We ran MS-B86bl on Mo1 Ta1 W4 (Cmmm, No. 65) and found that its volume is 16.0 Å³/atom.